According to r2SCAN+rVV10, monoclinic Cs$_6$F$_5$H (space group #12) has a principal EFG component V$_{zz}$ at the H site of 0.00 ×10²¹ V/m².

According to r2SCAN, tetragonal CdGe$_2$Y$_2$ (space group #127) has a principal EFG component V$_{zz}$ at the Y site of 3.54 ×10²¹ V/m², an EFG asymmetry (Y) of 0.94, a principal EFG component V$_{zz}$ at the Cd site of -3.73 ×10²¹ V/m², an EFG asymmetry (Cd) of 0.00, a principal EFG component V$_{zz}$ at the Ge site of -11.4 ×10²¹ V/m² and an EFG asymmetry (Ge) of 0.38.

According to r2SCAN+U, triclinic Mn$_5$O$_{24}$P$_6$Sn (space group #1) has a principal EFG component V$_{zz}$ at the Sn site of -2.22 ×10²¹ V/m² and an EFG asymmetry (Sn) of 0.88.

At the r2SCAN level, orthorhombic AlCoY (space group #62) shows a principal EFG component V$_{zz}$ at the Y site of 4.86 ×10²¹ V/m², an EFG asymmetry (Y) of 0.84, a principal EFG component V$_{zz}$ at the Co site of -2.19 ×10²¹ V/m², an EFG asymmetry (Co) of 0.83, a magnitude of e²qQ/h at the Co site of 22.2 MHz and a max. NQR freq. (Co) of 4.41 MHz.

According to r2SCAN, TlInCr2O8 (space group P-3m1) has a principal EFG component V$_{zz}$ at the Cr site of -0.62 ×10²¹ V/m², an EFG asymmetry (Cr) of 0.00, a magnitude of e²qQ/h at the Cr site of 2.23 MHz and a max. NQR freq. (Cr) of 1.12 MHz.

According to r2SCAN+rVV10, monoclinic BiInTe$_3$ (space group #11) has a principal EFG component V$_{zz}$ at the Bi site of 5.27 ×10²¹ V/m², an EFG asymmetry (Bi) of 0.70, a magnitude of e²qQ/h at the Bi site of 53.8 MHz, a max. NQR freq. (Bi) of 8.60 MHz, a principal EFG component V$_{zz}$ at the In site of -9.33 ×10²¹ V/m² and an EFG asymmetry (In) of 0.33.

According to r2SCAN+rVV10, triclinic Bi$_2$F$_{12}$Hg (space group #2) has a principal EFG component V$_{zz}$ at the Bi site of 11.3 ×10²¹ V/m², an EFG asymmetry (Bi) of 0.21, a magnitude of e²qQ/h at the Bi site of 115 MHz and a max. NQR freq. (Bi) of 19.2 MHz.

At the r2SCAN+U level, Ruddlesden-Popper CoO$_4$Sr$_2$ shows a principal EFG component V$_{zz}$ at the Sr site of -2.70 ×10²¹ V/m², an EFG asymmetry (Sr) of 0.00, a magnitude of e²qQ/h at the Sr site of 19.9 MHz, a max. NQR freq. (Sr) of 3.32 MHz, a principal EFG component V$_{zz}$ at the Co site of 14.8 ×10²¹ V/m² and an EFG asymmetry (Co) of 0.00.

At the r2SCAN+rVV10 level, monoclinic Cs$_4$Sn$_2$Te$_7$ (space group #15) shows a principal EFG component V$_{zz}$ at the Sn site of -10.3 ×10²¹ V/m² and an EFG asymmetry (Sn) of 0.92.

According to r2SCAN, orthorhombic AgGeY$_2$ (space group #38) has a principal EFG component V$_{zz}$ at the Ag site of -4.97 ×10²¹ V/m², an EFG asymmetry (Ag) of 0.69, a principal EFG component V$_{zz}$ at the Ge site of -4.03 ×10²¹ V/m², an EFG asymmetry (Ge) of 0.07, a magnitude of e²qQ/h at the Ge site of 19.1 MHz and a max. NQR freq. (Ge) of 3.19 MHz.

At the r2SCAN+rVV10 level, tetragonal Br$_5$Fr$_2$In (space group #107) shows a principal EFG component V$_{zz}$ at the Fr site of 8.12 ×10²¹ V/m², an EFG asymmetry (Fr) of 0.50, a principal EFG component V$_{zz}$ at the In site of 4.65 ×10²¹ V/m², an EFG asymmetry (In) of 0.00, a magnitude of e²qQ/h at the In site of 86.9 MHz and a max. NQR freq. (In) of 14.5 MHz.

According to r2SCAN, orthorhombic CaGa$_4$Pd$_2$Sr (space group #38) has a principal EFG component V$_{zz}$ at the Sr site of 5.26 ×10²¹ V/m², an EFG asymmetry (Sr) of 0.76, a magnitude of e²qQ/h at the Sr site of 38.8 MHz, a max. NQR freq. (Sr) of 6.15 MHz, a principal EFG component V$_{zz}$ at the Ca site of 2.65 ×10²¹ V/m² and an EFG asymmetry (Ca) of 0.95.

According to r2SCAN, CaCu6As2 (space group P4/mmm) has a principal EFG component V$_{zz}$ at the Ca site of 0.15 ×10²¹ V/m², an EFG asymmetry (Ca) of 0.00, a magnitude of e²qQ/h at the Ca site of 0.143 MHz, a max. NQR freq. (Ca) of 0.031 MHz, a principal EFG component V$_{zz}$ at the As site of 15.2 ×10²¹ V/m² and an EFG asymmetry (As) of 0.00.

At the r2SCAN level, Ba2AgCuS2F2 (space group P-4m2) shows a principal EFG component V$_{zz}$ at the Ag site of 1.24 ×10²¹ V/m², an EFG asymmetry (Ag) of 0.00, a principal EFG component V$_{zz}$ at the Ba site of -0.35 ×10²¹ V/m², an EFG asymmetry (Ba) of 0.52, a magnitude of e²qQ/h at the Ba site of 2.00 MHz and a max. NQR freq. (Ba) of 1.04 MHz.

According to r2SCAN+rVV10, BaZnAl (space group Cmcm) has a principal EFG component V$_{zz}$ at the Ba site of 2.98 ×10²¹ V/m², an EFG asymmetry (Ba) of 0.76, a magnitude of e²qQ/h at the Ba site of 17.0 MHz, a max. NQR freq. (Ba) of 9.28 MHz, a principal EFG component V$_{zz}$ at the Zn site of 2.18 ×10²¹ V/m² and an EFG asymmetry (Zn) of 0.10.

According to r2SCAN, tetragonal Al$_2$ScTi (space group #123) has a principal EFG component V$_{zz}$ at the Sc site of -0.45 ×10²¹ V/m², an EFG asymmetry (Sc) of 0.00, a magnitude of e²qQ/h at the Sc site of 2.39 MHz, a max. NQR freq. (Sc) of 0.512 MHz, a principal EFG component V$_{zz}$ at the Ti site of 2.48 ×10²¹ V/m² and an EFG asymmetry (Ti) of 0.00.